Simulation summary

We ran r2SCAN meta-GGA on Pt2Al3 in P-3m1 (-2.4% uniaxial strain along [0001]) and found that its mean transverse strain is 0.648 %.
When Ta$_{3}$WB$_{3}$ in R3m, rhombohedral (+2.25% strain along the [0001] axis, no transverse cell relaxation) is calculated with DFT (PBEsol), the density of states within about 0.2 eV of the Fermi level is 0.433 states/eV per atom, the energy relative to the unstrained cell is 7.710 meV/atom and the uniaxial stress, positive in tension is 8.657 GPa.
When CI$_{3}$F$_{3}$Ge in C2/m, monoclinic is calculated with HSEsol, the mean electron effective mass is 1.19 electron masses.
We ran HSEsol on cadmium diarsenide in I4$_{1}$22, tetragonal ((100) biaxial strain, ε$_{∥}$ = +1.6%, ε$_{⊥}$ = 0) and found that its calculated smallest direct gap is 1.364 eV.
When PuZn2 in Fd-3m is calculated with HSE12, the calculated band gap is 0.00 eV.
When C$_{7}$H$_{6}$Cl$_{4}$N$_{2}$O$_{2}$ in Cc, monoclinic (P = 4 GPa) is calculated with HSE06+D3 (remark: doubtful: two programs disagree under rVV10), the hole mass (harmonic mean over directions) is 4.453 m_e.
When Ti$_{2}$MoAl in P4/mmm, tetragonal is calculated with DFT (PBEsol), the bulk modulus is 146 GPa.
When MgCdCoAs$_{2}$O$_{8}$ in P1, triclinic ((001) in-plane biaxial strain of +1.6%) is calculated with AM05, the net magnetic moment is 0.23 μB per atom.
We ran DFT (PBEsol) on Ir5Mn in Pm (at 4 GPa) (remark: doubtful: a label or description may not fit the structure that was computed) and found that its lattice constant a is 2.698 Å, its lattice constant b is 4.304 Å and its lattice constant c is 7.108 Å.
We ran DFT (PBEsol) on MgCu$_{2}$SnTe$_{4}$ in I$\bar{4}$2m, tetragonal and found that its formation energy is -0.27 eV per atom.
We ran r2SCAN+D3(BJ) on ZrPtSSe3 in Cm and found that its median energy of the optical transitions is 3.078 eV.
When KBiSTe in R3m, rhombohedral is calculated with r2SCAN meta-GGA, the shear modulus (Hill average) is 19.34 GPa, the Young's modulus (Hill average) is 48.68 GPa, the elastic constant C11 is 65.01 GPa, the elastic constant C12 is 20.30 GPa and the elastic constant C13 is 20.87 GPa.